r²SCAN run on Σ9(114) symmetric [1-10] tilt boundary in face-centered cubic silver (remark: a lower structure may exist; may depend on the cell's size) finished: min. Ag-Ag interatomic distance, d_min = 2.76 Å